Relaxed structures from a DFT study of the aqueous cleavage of the Si-Si bond of SiH2(OH)-SiH3 (a cluster model of silicon) by acid hydrolysis with H3O⁺; 3 further explicit waters

They can include metastable forms and fragments. Learned potentials proposed many of the starting structures.

The reactants' complex (15 H, 5 O and 2 Si atoms, charge +1, singlet), relaxed in B3LYP-D4 in a continuum of water:
22
pbc="F F F"
O 1.016 0.961 0.676
Si 1.74 -0.312 1.492
Si 0.292 -2.165 1.557
O 0.393 0.933 -1.849
O -2.039 1.527 -1.381
O 0.52 -1.483 -2.733
O -1.504 1.667 1.335
H 0.122 1.257 0.997
H 2.976 -0.611 0.731
H 2.109 0.118 2.866
H 0.005 -2.639 0.176
H -0.994 -1.784 2.2
H 0.902 -3.281 2.327
H -1.983 1.645 -0.403
H 0.743 0.932 -0.897
H 0.453 -0.027 -2.2
H -0.607 1.184 -1.753
H -2.327 2.384 -1.733
H 1.399 -1.709 -3.08
H 0.364 -2.118 -2.013
H -1.954 1.007 1.888
H -1.628 2.513 1.797

The products' complex (15 H, 5 O and 2 Si atoms, charge +1, singlet), relaxed in B3LYP-D4 in a continuum of water:
22
pbc="F F F"
O -0.575 1.191 1.795
Si -0.784 2.317 0.586
Si -1.92 -1.916 -0.185
O 0.742 0.172 -2.149
O -1.185 1.645 -0.852
O 2.329 -0.909 -0.401
O 1.622 -0.374 1.893
H -1.347 0.708 2.132
H -1.898 3.22 0.936
H 0.529 2.993 0.526
H -0.461 -1.883 0.069
H -2.196 -1.451 -1.565
H -2.414 -3.308 -0.029
H -0.505 1.122 -1.342
H 0.313 -0.507 -2.697
H 1.243 0.725 -2.773
H -2.614 -1.038 0.789
H 0.817 0.208 1.895
H 1.7 -0.495 -1.087
H 2.282 -1.876 -0.511
H 2.314 0.122 2.36
H 2.007 -0.662 0.611

An intermediate (15 H, 5 O and 2 Si atoms, charge +1, singlet), relaxed in B3LYP-D4 in a continuum of water:
22
pbc="F F F"
O -1.142 -1.826 -1.445
Si -0.941 -0.26 -0.12
Si 1.293 -0.882 0.262
O 0.382 -1.659 -3.583
O -0.993 1.227 1.025
O -0.673 0.648 3.545
O 0.537 3.235 0.365
H -1.119 -2.729 -1.087
H -1.261 0.584 -1.284
H -2.015 -0.926 0.638
H 1.349 -2.283 0.758
H 2.057 -0.816 -1.012
H 1.951 0.004 1.258
H 0.253 -2.359 -4.243
H 0.298 3.608 -0.499
H -1.171 1.216 4.155
H -0.871 1.049 2.014
H -0.406 2.013 0.774
H -0.566 -1.818 -2.271
H 0.254 0.737 3.821
H 1.32 -1.716 -3.338
H 1.462 2.953 0.266
